First-principles data

PET-OMat-S+D3(BJ) (machine-learned potential) predicts that Hf2SSe3 in P3m1 has a bulk modulus of 40 GPa.

PET-OMat-S (machine-learned potential) predicts that TlGaPAs in Pmm2 has a bulk modulus of 53 GPa.